tetragonal PdSb [I4/m], NM calculation
functional: r2SCAN meta-GGA
density: 8.34 g/cm³
cohesive energy: 3.55 eV/atom
states at Fermi level: 0.507 per eV per atom
experiment: PdSb (sudburyite, P63/mmc): density = 9.37 g/cm³

cubic Laves phase YCo2 [Fd-3m], (100) surface
functional: r2SCAN meta-GGA
surface energy: 1.6 J/m²

Ga3SiAs3 [R3], temperature: 300, bands: hse06, carriers: electrons, doping: 18
functional: AMSET (r2SCAN's bands fitted to HSE06's, without spin-orbit coupling)
Seebeck coefficient with 10¹⁸ electrons per cm³ at 300 K by AMSET: -430 μV/K
peak power factor with electrons at 300 K by AMSET: 106.9 μW/(cm K²)
peak power factor with electrons at 300 K by AMSET along the best axis: 115.9 μW/(cm K²)
ratio of the best axis's peak power factor with electrons at 300 K by AMSET to the worst axis's at that doping: 1.3
peak figure of merit with electrons at 300 K for an assumed lattice: 1.44

B1 CaPo
functional: GGA-PBEsol
density: 6.14 g/cm³
energy above competing phases: -350 meV/atom
experiment: density = 6.04 g/cm³ (halite type)

rhombohedral Cu2GaO4 [R-3m], double counting: following, bands: r2scan, kelvin: 600
functional: r2SCAN+DMFT at 600 K
remark: with mostly assumed scattering
paramagnet's electronic thermal conductivity at 600 K by DMFT: 8.8 W/(m K)

tetragonal Cu(BF4)F [P4/n]
functional: HSE06, on the structure from r2SCAN+U+rVV10, of the electrons alone, at long wavelengths
birefringence: 0.073
refractive index: 1.462

Y4Rh7As6 [Im-3m]
functional: r2SCAN meta-GGA
computed band gap: 0.0 eV

Cu3TaTe4 [P-43m]
functional: r2SCAN+rVV10
shear modulus: 25 GPa
Young's modulus: 62 GPa

tetragonal Li2AlBTe4 [I-4]
functional: B3LYP
computed band gap: 3.1 eV

tetragonal MgZnS2 [P-4m2], temperature: 300
functional: Boltzmann equation in r2SCAN+rVV10
mean lattice thermal conductivity at 300 K by the Boltzmann equation in r2SCAN: 17.96 W/(m K)
lattice thermal conductivity in r2SCAN with dispersion forces at 300 K in the worst direction: 15.5 W/(m K)
ratio of the best direction's lattice thermal conductivity to the worst's at 300 K by the Boltzmann equation in r2SCAN: 1.24
mean width of the phonons, as a share of their frequency, at 300 K by the Boltzmann equation in r2SCAN: 1.00 %
share of the lattice thermal conductivity that is tunnelling between modes at 300 K by the Boltzmann equation in r2SCAN: 0.54 %

orthorhombic AuInSiTe4 [P222]
functional: strained cells' levels (r2SCAN, without spin-orbit coupling)
electrons' deformation potential: 4.4 eV

tetragonal MgMnGe [P4/nmm]
functional: r2SCAN meta-GGA
bulk modulus: 67 GPa

Cs4OCl2 [Cmmm]
functional: r2SCAN+rVV10
change of the mean refractive index with pressure: 48.07 10⁻³ per GPa
largest stress-optic coefficient: 44.17 per TPa
largest acousto-optic figure of merit for longitudinal sound: 64.72 10⁻¹⁵ s³/kg
largest Brillouin figure n⁷p²/ρv: 458 10⁻⁹ m² s/kg

Zn4In2As3I5 [Cmm2]
functional: r2SCAN+rVV10
net moment: 0.0 μB per atom

BaMn2V2O8 [R-3]
functional: r2SCAN+U
largest atomic moment: 4.16 μB
magnetisation: 0.00 T
lead of parallel spins over the best other order: -56 meV per magnetic atom

rhombohedral TiNb2MoC4 [R-3m]
functional: r2SCAN meta-GGA
volume: 11 Å³ per atom

tetragonal NbW2GeSi5 [I4mm]
functional: r2SCAN, with independent particles
film's extinction coefficient k at 365 nm: 2.52
film's refractive index n at 365 nm: 4.08

tetragonal In4WO5 [I4/m]
functional: r2SCAN+rVV10
bulk modulus: 96 GPa

tetragonal CaThH4 [P4/mmm]
functional: GGA-PBEsol
bulk modulus: 67 GPa

tetragonal AuInGeTe4 [I-4], temperature: 900, bands: hse06, carriers: electrons, doping: 19
functional: r2SCAN's bands fitted to HSE06's (with spin-orbit coupling)
band gap of the bands used, in HSE06 with spin-orbit coupling: 0.77 eV

tetragonal ZnAs2 [I4122], temperature: 300
functional: Boltzmann equation in PET-MAD, on a structure that the potential relaxed and DFT didn't
share of the lattice thermal conductivity that is tunnelling between modes at 300 K by the Boltzmann equation in a learned potential: 3.00 %
share of the heat-carrying phonons' scattering that is by four-phonon collisions at 300 K by the Boltzmann equation in a learned potential: 8.0 %
free path beyond which half of the heat is carried at 300 K by the Boltzmann equation in a learned potential: 52.5 nm
lattice thermal conductivity along a at 300 K by the Boltzmann equation in a learned potential: 3.33 W/(m K)
lattice thermal conductivity along b at 300 K by the Boltzmann equation in a learned potential: 3.33 W/(m K)
lattice thermal conductivity along c at 300 K by the Boltzmann equation in a learned potential: 5.64 W/(m K)

tetragonal TaV3O10 [P4/n]
functional: r2SCAN+rVV10
shear modulus: 45 GPa
Young's modulus: 104 GPa

TaNbO2 [R-3m], (01-12) surface
functional: r2SCAN meta-GGA
surface energy: 1.7 J/m²

hexagonal InGaSeS [P63mc]
functional: HSE06+D3
energy of formation: -0.6 eV per atom